Calculated properties

- Ca$_{3}$NiAl$_{3}$Si$_{2}$ in P$\bar{6}$2m: OFR2 E$_{form}$ -0.5 eV/atom